- silicon vacancy on the silicon-terminated (112) face of WSi2 (C11b), surface atoms displaced to the lowest-energy structure found in the as-cut cell: GGA-PBEsol (remark: the same calculation in r2SCAN missed its lab check on pure metals' adatoms; may depend on the cell's size; this form of the face wouldn't be stable in equilibrium; may not be converged with the cell's size) activation energy of diffusion, formation plus migration (along [11-1], stoichiometric crystal at 300 °C) 1.91 eV, activation energy of diffusion, formation plus migration (across [11-1], stoichiometric crystal at 300 °C) 1.14 eV